BeSnTe2 (space group P3m1, #156) | r²SCAN+rVV10 | compression modulus: 39 GPa
PrCd3P3 (space group P63/mmc, #194) | HSE06 (remark: 4f levels left out) | calculated bandgap energy: 0.98 eV
Li2CuVSe4 (space group P-42m, #111), temperature: 300 | r2SCAN | LTC in the direction of easiest heat flow at room temperature from the phonon Boltzmann equation at the r2SCAN level: 7.12 W/m-K | Tr(κL)/3 of the isotopically pure material at room temperature (BTE, r2SCAN functional): 3.84 W/m-K | four-phonon (4ph) share of scattering among the phonons responsible for heat transport at room temperature from the Peierls–Boltzmann equation in r2SCAN: 31.2 % | Λ50 at room temperature (phonon BTE, r2SCAN): 53.3 nm | κL along a at room temperature (BTE, r2SCAN): 2.11 W/m-K | κph(300 K) parallel to b from the Peierls–Boltzmann equation at the r²SCAN level: 2.11 W/m-K
Na4Tl4Al6Si6O24BrF (space group P2, #3) | r2SCAN | compression modulus: 56 GPa
Ag2HgSiSe3S (space group Cm, #8) | full matrix elements in PBEsol, on HSE06's bands | hole mobility μh (full matrix elements): 28 cm²/Vs
Zr5Al3 (space group P-3m1, #164) | r2SCAN | net magnetization: 0.00 μB per atom
Ru2Ir2BeSi2 (space group Pnma) | r2SCAN | E_form: -0.58 eV/atom
Ba3Ta6Si4O26 (space group P-62m, #189), temperature: 300 | r2SCAN | Tr(κL)/3 of the isotopically pure material at room temperature (BTE, r2SCAN functional): 3.58 W/m-K | four-phonon (4ph) share of scattering among the phonons responsible for heat transport at room temperature from the Peierls–Boltzmann equation in r2SCAN: 8.7 % | Λ50 at room temperature (phonon BTE, r2SCAN): 31.3 nm